niobium metal (Nb) (Im-3m, cubic), interstitial fluorine (F(i)) diffusion | r2SCAN+rVV10 on rescaled r2SCAN geometries (remark: not checked against measurements) | migration barrier for diffusion in three dimensions (without zero-point energy) 0.60 eV | migration barrier for diffusion in three dimensions (with zero-point energy from r2SCAN) 0.60 eV
TaN (P-62m), Br migration by the interstitial mechanism, at rest Br takes a site of N and pushes that atom out | r²SCAN (remark: not checked against measurements; the small cell strains the interstitial, raising its energy; the small cell strains the saddle, raising its energy; a lower path may have been missed) | migration barrier for diffusion in three dimensions (without zero-point energy) 4.86 eV | migration barrier for diffusion in three dimensions (with zero-point energy) 4.85 eV
platinum dialuminide (PtAl2) (Fm-3m, cubic), interstitial iodine (I(i)) diffusion, at rest I takes a site of Pt and pushes that atom out | PBEsol on rescaled r2SCAN geometries (remark: not checked against measurements; the lowest interstitial has a host atom off its site, which may take a high barrier to reach; in the undisturbed crystal it would dissolve less, bind to vacancies much more strongly and perhaps move faster) | migration barrier for diffusion in three dimensions (without zero-point energy) 2.44 eV | migration barrier for diffusion in three dimensions (with zero-point energy from r2SCAN) 2.44 eV
titanium trialuminide (TiAl3) (I4/mmm, tetragonal), interstitial argon (Ar(i)) diffusion, at rest Ar takes a site of Al and pushes that atom out | PBEsol on rescaled r2SCAN geometries (remark: not checked against measurements; the lowest interstitial has a host atom off its site, which may take a high barrier to reach; in the undisturbed crystal it would dissolve less, bind to vacancies much more strongly and perhaps move faster; reaching this path from the most stable site may cost more) | migration barrier for diffusion in three dimensions (without zero-point energy) 1.37 eV | migration barrier for diffusion in three dimensions (with zero-point energy from r2SCAN) 1.38 eV